Computed values

- BaAuGaSe3 (Fdd2): r²SCAN+rVV10 heat of formation -1.15 eV per atom
- TeSeO₄ (Cc): AFQMC on cohesion (against r²SCAN+rVV10) auxiliary-field quantum Monte Carlo correction to the cohesive energy -0.17 eV per atom
- Ba3Mn2Ta2O12 (Pn-3m): r²SCAN+U heat of formation -2.82 eV per atom
- HgSe₂ (Pa3̄): r²SCAN+rVV10 theoretical density 7.82 g/cc, energy relative to competing phases 99 meV atom⁻¹, cohesive energy per atom 2.12 eV per atom, density of states at the Fermi energy 0.12 per eV per atom
- Au₃Mn₂Sb₃ (P1̄): r²SCAN+rVV10 theoretical density 10.12 g/cc, energy relative to competing phases 40 meV atom⁻¹, cohesive energy per atom 3.50 eV per atom, density of states at the Fermi energy 0.27 per eV per atom
- Mn₃V₄C₂ (I4/mmm): DFT (r2SCAN) theoretical density 6.35 g/cc, cohesive energy per atom 5.21 eV per atom, density of states at the Fermi energy 0.441 per eV per atom
- BeCd₃Te₄ (Pmn2₁): AMSET (on r²SCAN's bands) μe in the photovoltaic cell 405.9 cm² V⁻¹ s⁻¹, hole mobility μp in the solar cell 47.3 cm² V⁻¹ s⁻¹
- La2TiNbO3N3 (R3): r²SCANh net magnetization 0.00 Bohr magnetons per atom
- InNiPd₂ (Fm3̄m), j: 0.1, double counting: fixed, kelvin: 600: PBEsol+DMFT at 600 K with J = 0.1 eV and a fixed double counting magnetic-ion contribution to the states at the poorer edge of the DMFT gap (0 if there is no gap or a wide band sets it) 0.00 %
- Al₂CuPN₄ (Pnma): DFT (r2SCAN) G-modulus 104 GPa, E-modulus 268 GPa
- Ru₃VGe₂ (P4/nmm): DFT (r2SCAN) K0 246 GPa
- NiCoIr2O6 (I41/amd): r²SCAN+U heat of formation -0.95 eV per atom